Computed values

When trigonal Cd4 S2 Se1 Te1 (space group P3m1) is calculated with HSE06, the calculated band gap is 0.8 eV. We ran MACE-MPA-0 (machine-learned potential) on tetragonal Ba1 O2 P1 Ta1 (space group P4/mmm) and found that its shear modulus (Hill average) is 61.20 GPa, its Young's modulus (Hill average) is 156.6 GPa, its elastic constant C11 is 218.3 GPa, its elastic constant C12 is 113.5 GPa, its elastic constant C13 is 40.22 GPa and its elastic constant C33 is 245.2 GPa. We ran PET-MAD-S 1.6 (machine-learned potential) on orthorhombic indium gallium phosphide (In<sub>2</sub>GaP<sub>3</sub>) (space group Imm2) ([010]–[100] shear strain: +2.25%) and found that its energy relative to the unstrained cell is 0.923 meV/atom and its shear stress is 0.538 GPa. When tetragonal Fe-Ru-Pt-Ni compound FeRu<sub>3</sub>PtNi<sub>3</sub> (space group P-4m2) is calculated with PET-OMat-S (machine-learned potential), the formation energy is 0.1 eV per atom.